Simulation summary

| crystal | space group | case | method | remark | ionization energy [eV] |
|---|---|---|---|---|---|
| PbSnO3 | R-3, no. 148 | (11-20) face, slab thickness = 8.2 Å | HSE | - | 6.96 |
| Na4TlI5 | Immm | (010) surface, 9.9 Å film | GGA-PBEsol | - | 5.50 |
| Tl2MnSnCl6 | R-3, no. 148 | (11-20) face, slab thickness = 14.8 Å | HSE | not the ground state | 6.35 |
| HfZrSSe3 | Cm, no. 8 | nanosheet, 2L | DFT-LDA | - | 5.89 |
| GaAl3N2P2 | P3m1, no. 156 | (11-20) face, slab thickness = 5.2 Å | GGA-PBEsol | - | 5.45 |
| Ge3Se4 | C2/m | (010) surface, 5.6 Å film | r²SCAN+SOC | - | 4.75 |
| FrKCl2 | R-3m, no. 166 | (11-20) face, slab thickness = 11.7 Å | HSE12s+SOC | - | 6.46 |
| BeGeN2 | Pna21, no. 33 | (100) face, slab thickness = 12.9 Å | HISS | - | 6.62 |
| Hg3ZnSe2Te2 | R3m, no. 160 | (11-20) face, slab thickness = 11.0 Å | HSE | - | 5.53 |
| InGa2Al2N5 | I4mm, no. 107 | (110) face, slab thickness = 6.4 Å | HSE12 | - | 5.01 |
| Pb2SnS3 | Imm2, no. 44 | (010) face, slab thickness = 8.8 Å | SCAN | - | 3.92 |
| SnTeS4 | - | neutral antisite Te on the S sublattice (next to 1 Sn and 2 Te) in a sheet, 36-atom supercell | HLE16 | doubtful | 7.65 |
| ScSe2 | - | sheet | DFT-LDA | - | 6.22 |
| SnZnGe2O6 | C2/c, no. 15 | (010) face, slab thickness = 10.2 Å | rev-vdW-DF2 | - | 6.38 |
| Na2InGaSe4 | I-4, no. 82 | (100) face, slab thickness = 10.1 Å | GGA-PBEsol | - | 5.41 |
| Rb2VCl3F | Immm, no. 71 | (100) face, slab thickness = 6.3 Å | HISS | not the ground state | 4.71 |